Simulation summary

compound  symmetry  case  functional  remark  result
one CO molecule on free-standing monolayer h-BN with a triangular 16-atom hole (ten B and six N) whose 12 rim atoms are replaced by O  -  the relaxed defect's two sides differ, and one is called the upper, in its physisorption well on the upper side  r2SCAN+rVV10  -  minimum molecule-to-sheet O–O distance 3.11 Å; intramolecular O-C bond length 1.135 Å; largest shift in position of a sheet atom 0.05 Å; net spin magnetisation 0.00 Bohr magnetons
polar orthorhombic (Pca21) ZrO2 with Ga on 6.25% of the cation sites and compensating vacancies on 1.56% of the O sites  -  (001) film at +1% biaxial strain, one quasi-random Zr30Ga2O63 cell, uniform polarization reversal with the polar and spacer layers swapping roles  r2SCAN+rVV10  not checked against measurements  energy barrier for polarization reversal 20.4 meV per formula unit; ΔE between final and initial polarization states, E_final − E_initial, with dopants kept on their original sites 16.5 meV per formula unit; c-axis spontaneous polarization, half the polarization change on switching 38.3 μC cm⁻²
Rh(PF3)2* dissociating into Rh(PF3)* and PF3* on Si-terminated RhSi (MnP type) (011) (indexed with b < a < c) precovered with 12.6 Si per square nanometre  -  1.58 nm² cell  optB88-vdW//rev-vdW-DF2  this method puts whole depositions too far uphill; the search may have missed a lower arrangement of the layer  ΔEr (each adsorbed species calculated separately) 0.01 eV
zircon-type HfO4Si  -  (Y_Hf–P_Si) defect complex, charge -2  r2SCAN meta-GGA  such values missed their lab check, which had only other elements  Hf 4f EB(defective) − EB(pristine) in the initial-state picture for an atom 3.7 Å from the defect centre -1.00 eV; Hf 4f EB(defective) − EB(pristine) in the initial-state picture for an atom 4.3 Å from the defect centre -1.19 eV
gaseous GeCl2(OMe)  -  name: dichloro(methoxo)germanium  G0W0@ωB97X-D3(BJ)//ωB97X-D3(BJ)  not checked against measurements  ionisation energy of occupied level 7, counted from the highest, degenerate levels grouped 12.3 eV; ionisation energy of occupied level 8, counted from the highest, degenerate levels grouped 12.4 eV; ionisation energy of occupied level 9, counted from the highest, degenerate levels grouped 12.6 eV; ionisation energy of occupied level 10, counted from the highest, degenerate levels grouped 12.8 eV; ionisation energy of occupied level 11, counted from the highest, degenerate levels grouped 13.1 eV; ionisation energy of occupied level 12, counted from the highest, degenerate levels grouped 13.5 eV
SiO2 on 4H-SiC(1-100)  -  O atom (bonded to 1 C at 1.45 Å and 1 Si at 1.64 Å with an angle of 124°; 3.1 Å from the defect's centre; 1.1 Å into the amorphous SiO2 from the interface) at interstitial H (charge 0; spin moment 1 μB; 0.1 Å into the 4H-SiC from the interface) in a stack  HSE06 hybrid DFT  one small model of the interface  q_O (IAO, ground state) -0.65 e
HfO2  Pca21  C on O's site next to Si on Hf's site, charge +1, at a 4-fold site of O, C1 symmetry, local vibrational mode: the 4th highest of 4  r2SCAN meta-GGA  may lie within the host's longitudinal optical band  KE(defect Si)/KE(mode) 0.27; fractional contribution to the mode's kinetic energy from the larger contributor of 2 oxygen atoms 1.66 Å from the defect's silicon 0.23; KE(defect C)/KE(mode) 0.13; squared amplitude of the normalised mass-weighted eigenvector on one O atom at a distance of 1.68 Å from the defect Si 0.13; squared amplitude of the normalised mass-weighted eigenvector on one O atom at a distance of 1.44 Å from the defect C 0.07; kinetic energy distribution (KED) fraction for the more weakly contributing of 2 O atoms located 1.66 Å from the defect Si 0.04
individual In atom on the (211) surface of W  -  -  DFT (PBEsol)  -  nearest-neighbor W distance at the saddle point of the minimum-barrier hop 2.83 Å; zTS − z_top(clean) for the lowest-barrier hop 1.69 Å; QTAIM (Bader) charge at the saddle point of the lowest-barrier hop 0.08 e; magnitude of the adatom's Hirshfeld magnetic moment (spin only) at the easiest hop's transition state 0.00 Bohr magnetons
HfS2 (P-3m1) with 2.08% of the Hf sites occupied by Re (3.1×10²⁰ cm⁻³)  -  bulk layered crystal, periodic array of neutral dopants, at the undoped r2SCAN+rVV10 lattice, no spin-orbit coupling  LAK on r2SCAN+rVV10 geometries  not checked against measurements  VBM shift upon doping, with host-core alignment 0.000 eV; remaining spectral weight at the top of the valence band 100 %; Re-projected weight of the valence-band edge 0.1 %; energy of the minority-spin valence band edge relative to the majority-spin edge 0.005 eV; change in CBM energy due to doping, with the host atom cores as reference -0.017 eV; spectral weight PKm(k) of the conduction band edge state 72 %
rutile GeO2  -  Co_Ge, net spin 0 μB at charge -1 and 1 μB at charge -2, in a metastable form at charge -2  HISS  a lower electronic state was found; a real capture probably passes through an excited state; such barriers missed their lab check, and real ones can be far lower  height of the crossing point above the initial-state minimum in the configuration coordinate diagram, electron capture at q = -1 0.01 eV; non-radiative electron-capture barrier by Marcus theory, starting from charge state -1 0.01 eV; classical hole capture barrier at charge -2 from the configuration coordinate diagram 1.77 eV; Marcus barrier for valence-band hole capture by the -2 charge state 1.60 eV
a-La2O3/a-SiO2 interface with a nearby oxygen vacancy  -  5.8 Å into the amorphous SiO2 from interface 2, at a site bonded to 2 Si, Fermi level at the VBM of amorphous La2O3, against O2 molecules  HSE06 hybrid DFT  one site in one model; includes a wider rearrangement of the stack; not converged with the cell's size; an unsure charge correction; not checked against measurements  formation energy (q = +2) -0.04 eV
bare silicon (111) in the adatom and rest-atom (2×2) reconstruction  -  surface Si atom (bonded to 3 Si, and to C of the adsorbate; 1.0 Å below the adsorbate-free surface's top heavy atom) beside intact adsorbed aniline, coverage 0.65 per nm²  r2SCAN+rVV10  the real surface's full reconstruction is left out  smallest bond length d(Si–Si) 2.34 Å; largest bond length d(Si–Si) 2.36 Å; bond length between surface Si and adsorbate C 2.01 Å
amorphous Si3N4 with 4.3 NH2 and 4.3 NH per nm²  -  etch step (*N)2Si(OH)2 + H2O(g) → (*N)Si(OH)3 + *NH (H2O breaking the Si-N back bond, with a neighbouring group of the surface as the proton's relay; once the site has reacted with 1 H2O), at the Si that starts bonded to O at 1.65, O at 1.66, N at 1.74 and N at 1.74 Å, whose 1.74 Å bond breaks, 1.16 nm² cell  rev-vdW-DF2//r2SCAN+rVV10  not checked against measurements; its edge-sharing tetrahedra may be unusually reactive; one patch of a glass that a learned potential made; one site of one small amorphous model; the surface is metastable, as it has a lower form  energy of the product state with respect to the non-interacting reactants -0.86 eV
clean (101) face of anatase-phase TiO2  -  etch step CF3I(g) → CF3 (on 1 O and 1 Ti) + I (on 1 Ti) (CF3I breaking its C-I bond), 1.16 nm² cell  transition-state theory on HSE06-D3(BJ)//r2SCAN+rVV10  not checked against measurements  log₁₀ of the barrier-crossing rate (s⁻¹ per free site) from the gas phase at 25 °C and 1 Torr -28.7; log₁₀ of the barrier-crossing rate (s⁻¹ per free site) from the gas phase at 250 °C and 1 Torr -15.7; log₁₀ of the barrier-crossing rate (s⁻¹ per free site) from the gas phase at 600 °C and 1 Torr -8.6; log10(k/s⁻¹) for barrier crossing from the adsorbed state at 25 °C -26.6; log10(k/s⁻¹) for barrier crossing from the adsorbed state at 250 °C -9.5; log10(k/s⁻¹) for barrier crossing from the adsorbed state at 600 °C -0.4
BP (F-43m) with Sn on 1.56% of the B sites (6.7×10²⁰ cm⁻³)  -  periodic array of neutral dopants, at the undoped r2SCAN lattice, no spin-orbit coupling  r2SCAN meta-GGA  the same calculation in HSE06 missed its lab check  calculated band gap change of the undoped host at the same electron concentration in a jellium background -0.005 eV; optical effective mass of the undoped host with the same number of electrons added in a jellium background 0.376 mₑ; Drude plasma frequency of the pristine host with the same electron concentration and a uniform compensating background 1.57 eV
the reaction Co(CH2CHCH2)(CO)3* → Co(CH2CHCH)(CO)3* + H* on Co(0001)  -  -  harmonic transition-state theory on RPBE//rev-vdW-DF2  a ligand is bound by another atom than usual; it probably has a faster way to split  base-10 logarithm of the forward reaction rate constant in s⁻¹ at 200 °C 7.4; base-10 logarithm of the forward reaction rate constant in s⁻¹ at 300 °C 8.4; base-10 logarithm of the forward reaction rate constant in s⁻¹ at 400 °C 9.1